Computed values

W4Se5Te3 in P3m1 (+3% uniaxial strain along [1-100], other dimensions held) was studied in r2SCAN0, where its calculated band gap equals 1.44 eV.
Within r2SCAN meta-GGA, SnSi3 in P2/m is found to have a volume of 23.4 Å³/atom.